* ScGa3S6 (space group R-3): r²SCAN ΔHf -1.02 eV per atom
* Cs2GeCl6 (space group Fm-3m): r2SCAN+rVV10 ΔHf -1.74 eV per atom; vs experiment: formation enthalpy -1451 kJ/mol (single crystal, 298 K)